Computed values

Q: What does r²SCAN+D3(BJ) give for SnSiS4 (space group P3m1)?
A: The volume is 21 Å³/atom.

Task: estimate the BLYP result for BaSrZr$_{2}$O$_{6}$ (space group Amm2, no. 38).
Answer: formation energy -3.5 eV/atom

Task: estimate the GGA-PBEsol result for HfTi2Ni2Si3 (space group Pm) (+2% biaxial strain in the (001) plane).
Answer: density of states within about 0.2 eV of the Fermi level 1.017 states/eV per atom, energy relative to the unstrained cell 2.432 meV/atom and mean in-plane stress, positive in tension 1.496 GPa

Task: estimate the vdW-DF2 result for W$_{5}$GeSi$_{2}$ (space group Ima2, no. 46) (remark: doubtful: the average over energy may be far from the value at the Fermi level itself, and can even change the other way).
Answer: density of states within about 0.4 eV of the Fermi level 0.570 states/eV per atom

Q: What does SCC-DFTB (tight binding) give for Ag (space group Fm-3m) (at 12 GPa)?
A: The density of states within about 0.2 eV of the Fermi level is 0.309 states/eV per atom and the mean Fermi velocity is 12.29 10⁵ m/s.

Task: estimate the BLYP result for PtNi$_{5}$ (space group Cmmm, no. 65) (-2% strain applied along the [001] axis).
Answer: density of states within about 0.2 eV of the Fermi level 1.613 states/eV per atom, spin polarisation near the Fermi level -76.33 % and largest spin moment on one atom 0.679 μB

Q: What does MACE-MPA-0 (machine-learned potential) give for MgHgSe2 (space group P4/mmm) (at 1.5 GPa)?
A: The volume is 23 Å³/atom.

Task: estimate the MACE-MPA-0 (machine-learned potential) result for TiTaC$_{2}$ (space group Pmmn, no. 59) (+2.4% strain applied along the [100] axis).
Answer: energy relative to the unstrained cell 9.247 meV/atom and uniaxial stress, positive in tension 11.46 GPa

Task: estimate the GGA-PBE result for gamma-silicon nitride.
Answer: electron effective mass 0.39 m_e
As measured, Si3N4 (amorphous) has an electron mass of 0.5 m_e (film, approximate value).

Q: What does PET-MAD-S 1.6 (machine-learned potential) give for CsSnI$_{2}$Br perovskite (space group P4/mmm, no. 123) (-0.75% strain applied along the [100] axis)?
A: The volume is 45 Å³/atom.

Q: What does CHGNet 0.3.0 (machine-learned potential) give for PdZn$_{3}$ (space group P$\bar{6}$m2, no. 187) (remark: doubtful: it relaxed to a cell whose proportions differ from the given one's by over 8%)?
A: The bulk modulus is 80 GPa.

Task: estimate the LDA result for CuPt-ordered In$_{0.5}$Ga$_{0.5}$P (+2% isotropic strain within the (0001) plane).
Answer: energy relative to the unstrained cell 8.986 meV/atom and mean in-plane stress, positive in tension 3.085 GPa

Q: What does GGA-PBEsol give for ordered In$_{0.5}$Al$_{0.5}$N (space group P3m1, no. 156)?
A: The transverse speed of sound in a polycrystal is 3.661 km/s and the elastic Debye temperature is 519.3 K.

Q: What does GLLB-SC give for Ga$_{2}$AlN$_{3}$ (space group P3m1, no. 156) (shear strain of +2.25% between the [1$\bar{1}$00] and [0001] directions)?
A: The hole mass (harmonic mean over directions) is 0.542 m_e.

Task: estimate the GGA-PBEsol result for an atomically thin sheet of ordered Cd$_{0.25}$Zn$_{0.75}$O (remark: doubtful).
Answer: ionization potential 5.3 eV

Q: What does rigid-ion Morse (force field) give for MgCo$_{3}$O$_{4}$ (space group P3m1, no. 156)?
A: The shear modulus (Hill average) is 32.39 GPa, the Young's modulus (Hill average) is 89.00 GPa, the elastic constant C11 is 170.4 GPa, the elastic constant C12 is 109.7 GPa, the elastic constant C13 is 97.28 GPa and the elastic constant C33 is 128.9 GPa.

Task: estimate the LAK result for V2SeTe (space group C2/m).
Answer: density of states within about 0.2 eV of the Fermi level 0.304 states/eV per atom, spin polarisation near the Fermi level 25.49 % and largest spin moment on one atom 2.406 μB

Q: What does GGA-PBEsol give for Ba$_{2}$MnVSb$_{4}$ (space group I$\bar{4}$m2, no. 119) (+1.5% isotropic strain within the (001) plane) (remark: not the ground state)?
A: The lattice constant a is 4.411 Å, the lattice constant c is 23.78 Å, the density is 6.228 g/cm³, the mean distance to the nearest neighbour is 2.983 Å, the shortest distance from Ba to its first shell of neighbours is 3.498 Å and the longest distance from Ba to its first shell of neighbours is 3.574 Å.

Task: estimate the r²SCAN result for Th$_{3}$Si$_{2}$ (space group P4/mbm, no. 127).
Answer: lowest optical phonon at the zone centre (negative if imaginary) 65.68 cm⁻¹

Q: What does GGA-PBEsol give for MoNbAg2Al4 intermetallic (space group Pmm2) (-2.4% (100) biaxial strain, out-of-plane dimension fixed)?
A: The density of states within about 0.2 eV of the Fermi level is 0.576 states/eV per atom, the energy relative to the unstrained cell is 17.74 meV/atom and the mean in-plane stress, positive in tension is -7.691 GPa.

Task: estimate the GGA-PBE result for ordered In$_{0.75}$Ga$_{0.25}$P (space group P$\bar{4}$3m, no. 215) (+2.4% isotropic strain within the (111) plane).
Answer: electron effective mass 0.04 m_e

Task: estimate the GGA-PBEsol result for MgCdSSe (space group Pmm2, no. 25) (+1% strain applied along the [010] axis).
Answer: longest distance from Mg to its first shell of neighbours 2.563 Å and mean transverse strain -0.373 %

Q: What does LDA give for ordered Ge$_{0.5}$Si$_{0.5}$O$_{2}$ (space group P2$_{1}$, no. 4) (at 8 gigapascals) (remark: doubtful)?
A: The hole mass (harmonic mean over directions) is 3.765 m_e.

Q: What does GGA-PBEsol give for In5ScN6 (space group P31m) (on the lattice of In5AlN6) (remark: doubtful)?
A: The hole mass (harmonic mean over directions) is 0.381 m_e.